First-principles data

[PBEsol on HSE06 geometries] monoclinic HfO2, Sc_{Hf}, charge 0, spin 1/2, about C1 symmetry, nucleus: O with 2 Hf at 2.02 to 2.03 Å and 1 Sc at 2.14 Å, 2.75 Å from the atom with the most spin (remark: a lower, rearranged state exists): a_iso(¹⁷O) = -3.13 MHz, uniaxial hyperfine constant b of the oxygen-17 nucleus (A∥ = a + 2b) = -9.74 MHz, C_Q(¹⁷O) = 1.05 MHz, spin density integrated over the atom's Voronoi cell = 0.062 electrons
[HSE06] α-quartz SiO2, As_{Si}-N_{O}, charge -1, spin 1/2, about C1 symmetry, nucleus: O with 1 Si at 1.60 Å and 1 As at 1.86 Å, 1.86 Å from the atom with the most spin (remark: this charge is never the stable one): a_iso(¹⁷O) = -110 MHz, uniaxial hyperfine constant b of the oxygen-17 nucleus (A∥ = a + 2b) = -33.9 MHz, C_Q(¹⁷O) = -5.33 MHz, quadrupolar asymmetry parameter η_Q = 0.62, spin density integrated over the atom's Voronoi cell = 0.199 electrons, PAW-sphere s spin population of the atom = 0.013 electrons